Computed values

Ti diffusion along the coincidence interface of Ir(111) with Ti-terminated TiN(111), domain-matched at 16:13 surface unit cells, 13.9° twist, TiN carrying strains of 0.8% and 0.8%
functional: DFT (PBEsol)
remark: the same calculation in r2SCAN missed its lab check; an idealized interface; metastable, as the host can rebuild around the defect
E_m of the Ti–vacancy complex on Ir sites, ∥ [-101]: 2.67 eV
E_m of the Ti–vacancy complex on Ir sites, ∥ [1-21]: 2.67 eV